{"formula": "BaSrPb2O6", "sg": "Imm2", "xc": "AM05", "remark": "doubtful: the cell and its end members may not have kept one structure", "energy of mixing from BaPbO3 and SrPbO3 in the Imma structure [meV/atom]": 4.594}